Computed values

Formula; Symmetry; Theory; Result
trigonal InNi2Te3; P-3m1; r2SCAN+rVV10; "Ni 3d electron count per atom (filled states) 8.9; occupied Ni 3d band center relative to the Fermi level -2.43 eV; In 5s electron count per atom (filled states) 1.6; occupied In 5s band center relative to the Fermi level -4.93 eV; In 5p electron count per atom (filled states) 1.7; Te 5s electron count per atom (filled states) 1.8"
orthorhombic AuGa3Sr2; Pmm2; DFT (r2SCAN); "Au 5d electron count per atom (filled states) 9.7; occupied Au 5d band center relative to the Fermi level -4.81 eV; Ga 4s electron count per atom (filled states) 1.3; occupied Ga 4s band center relative to the Fermi level -6.32 eV; Ga 4p electron count per atom (filled states) 2.6; occupied Ga 4p band center relative to the Fermi level -2.15 eV"
Ni2SeS; Cmm2; DFT (r2SCAN); "Ni 3d electron count per atom (filled states) 8.7; occupied Ni 3d band center relative to the Fermi level -2.28 eV; Se 4p electron count per atom (filled states) 4.5; occupied Se 4p band center relative to the Fermi level -4.12 eV; S 3p electron count per atom (filled states) 4.6; occupied S 3p band center relative to the Fermi level -4.82 eV"
rhombohedral Cu3Ni3S8; R-3m; DFT (r2SCAN); "Cu 3d electron count per atom (filled states) 9.5; occupied Cu 3d band center relative to the Fermi level -3.14 eV; Ni 3d electron count per atom (filled states) 8.5; occupied Ni 3d band center relative to the Fermi level -3.04 eV; S 3p electron count per atom (filled states) 4.6; occupied S 3p band center relative to the Fermi level -4.02 eV"
tetragonal AsCaSn; P4/nmm; r2SCAN+rVV10; "Sn 5s electron count per atom (filled states) 1.5; occupied Sn 5s band center relative to the Fermi level -7.36 eV; Sn 5p electron count per atom (filled states) 2.5; As 4s electron count per atom (filled states) 1.7; occupied As 4s band center relative to the Fermi level -10.47 eV; As 4p electron count per atom (filled states) 4.5"
tetragonal Al3Ni12Sb; P4/mmm; DFT (r2SCAN); "Sb 5p electron count per atom (filled states) 3.5; occupied Sb 5p band center relative to the Fermi level -5.52 eV"
triclinic C7H6O4N3S2Cl; P1; r2SCAN+rVV10; "C 2p electron count per atom (filled states) 2.7; mean energy of the filled carbon 2p states measured from the valence band edge -5.06 eV; H 1s electron count per atom (filled states) 0.6; mean energy of the filled hydrogen 1s states measured from the valence band edge -6.66 eV; O 2p electron count per atom (filled states) 4.8; mean energy of the filled oxygen 2p states measured from the valence band edge -3.14 eV"
monoclinic AgO11P3V2; C2/c; r2SCAN+U; "Ag 4d electron count per atom (filled states) 10; mean energy of the filled silver 4d states measured from the valence band edge -2.04 eV; V 3d electron count per atom (filled states) 3.1; mean energy of the filled vanadium 3d states measured from the valence band edge -2.39 eV; P 3p electron count per atom (filled states) 1.1; mean energy of the filled phosphorus 3p states measured from the valence band edge -7.04 eV"